{"compound": "La₁₂Ga₂₀O₄₇S", "space_group": "P1, no. 1", "system": "(11̄1) face", "method": "r2SCAN", "E_surf [J/m^2]": 1.15}